Computed values

Within PBEsol, a neutral antimony antisite on the tin site (Sb<sub>Sn</sub>) in cubic Sn<sub>3</sub>Sb<sub>4</sub> (P-43m) (supercell size: 28 atoms, chemical potential limit: Sb-rich) is found to have a formation energy E<sub>f</sub> of 0.5 eV. Within r2SCAN+D3(BJ)-ATM, the (010) facet of monoclinic AlCdCuS<sub>3</sub> (Cm) (3.8-Å-thick slab) (remark: doubtful: it includes the strain energy of another functional's geometry) is found to have a surface energy σ of 0.5 J m-2. Within r2SCAN+SOC, a neutral Ru-on-Ge antisite in BaRu2Ge2 (Fddd) (30-atom cell, from the pure elements) (remark: doubtful: it includes the strain energy of another functional's geometry) is found to have a formation energy E<sub>f</sub> of 3.5 eV. hexagonal hafnium ditelluride (P6<sub>3</sub>mc) was studied in LDA (remark: doubtful), where its DOS within ~0.4 eV of E<sub>F</sub> equals 0.246 states/eV per atom. The (100) facet of monoclinic ZnBa<sub>2</sub>AsSb (P2<sub>1</sub>/m) (14.9-Å-thick slab) was studied in HISS, where its theoretical E<sub>g</sub> equals 1.1 eV. The (010) facet of orthorhombic Au<sub>5</sub>Pd<sub>4</sub> (Immm) (8.5-Å-thick slab) was studied in r2SCAN, where its DOS within ~0.2 eV of E<sub>F</sub> equals 0.766 states/eV per atom. Within AM05, substitutional iron on the titanium site (Fe<sub>Ti</sub>) (site 1 of 2) in orthorhombic barium titanate (C222<sub>1</sub>) (site fraction 1/6) (remark: doubtful: it includes the strain energy of another functional's geometry) is found to have a substitution energy E<sub>sub</sub> of 6.4 eV. The (001) facet of tetragonal Au<sub>2</sub>Nb (I4/mmm) (6.0-Å-thick slab) was studied in PBEsol+DMFT, where its theoretical E<sub>g</sub> equals 0.0 eV. Within HSE12s, the (110) facet of cubic Mo<sub>3</sub>Nb (Fm-3m) (8.9-Å-thick slab) is found to have a work function φ of 4.5 eV. Within LDA, monoclinic copper germanium selenide (Cm) is found to have a DOS within ~0.4 eV of E<sub>F</sub> of 0.206 states/eV per atom. monoclinic ordered Hf<sub>0.5</sub>Zr<sub>0.5</sub>VS<sub>4</sub> (C2/m) was studied in HSE06+D3(BJ), where its maximum atom-resolved spin moment equals 1.073 μ_B. Within LDA, a neutral Se vacancy (next to 1 Cd and 3 Hg) in BeCdHg6Se8 (P-42m) (32-atom cell, from the pure elements) (remark: doubtful: it includes the strain energy of another functional's geometry) is found to have a formation energy E<sub>f</sub> of 2.1 eV. Sc3P (Pnma) was studied in PBEsol, where its DOS within ~0.4 eV of E<sub>F</sub> equals 1.093 states/eV per atom. Within r2SCAN, the (001) facet of cubic CmAs (Fm-3m) (5.8-Å-thick slab) is found to have a surface energy σ of 0.7 J m-2. The (100) surface of BeCd2SeTe2 (Imm2) (8.4 Å film) was studied in SCAN, where its electron affinity (EA) equals 3.7 eV. Within r2SCAN+SOC, trigonal V<sub>10</sub>Ge<sub>7</sub> (P-31m) is found to have a DOS within ~0.4 eV of E<sub>F</sub> of 0.724 states/eV per atom. The neutral manganese vacancy (V<sub>Mn</sub>) (4-fold site) in monoclinic Mn<sub>2</sub>Sr<sub>2</sub>BaSi<sub>4</sub>O<sub>14</sub> (C2) (46-site supercell) was studied in HSE06, where its theoretical max. energy gap near E<sub>F</sub> equals 2.334 eV, its theoretical ε(lowest unoccupied) − ε(highest occupied) equals 2.334 eV, its net spin magnetic moment per cell equals 9 μ_B and its maximum atom-resolved spin moment equals 3.444 μ_B. Within r2SCAN+D3(BJ)-ATM, the neutral nitrogen vacancy (V<sub>N</sub>) in tetragonal TaNaN<sub>2</sub> (I-42d) (32-site supercell, all Δμ = 0 relative to the elemental phases) is found to have a formation energy E<sub>f</sub> of 4.2 eV. MgHgZn2Te4 (I-4) was studied in PBEsol, where its formation enthalpy equals -0.4 eV/atom. Li substituting for Cu (4-fold site) in Cu5ZnO8 (I-4m2) (1 in 10) was studied in PBEsol+DMFT, where its largest persistent d-electron local moment in the paramagnet equals 1.257 μ_B and its largest instantaneous d-shell moment m<sub>inst</sub> equals 1.535 μ_B. The (11-20) surface of Pd2AgCuIn (R3m) (4.3 Å film) was studied in HSE06, where its theoretical E<sub>g</sub> equals 0.0 eV. Within r2SCAN+D3(BJ)-ATM, Mg3Y3PdGa2 (P31m) is found to have a DOS within ~0.4 eV of E<sub>F</sub> of 0.667 states/eV per atom. Within PBEsol, substitutional gallium on the silicon site (Ga<sub>Si</sub>) in cubic palladium silicide (Fm-3m) (site fraction 1/8) is found to have a substitution energy E<sub>sub</sub> of 0.3 eV. Substitutional calcium on the strontium site (Ca<sub>Sr</sub>) (site 2 of 2) in trigonal Al<sub>2</sub>TaSr<sub>3</sub>O<sub>9</sub> (P-3m1) (site fraction 1/9) was studied in HSE06, where its substitution energy E<sub>sub</sub> equals 0.2 eV.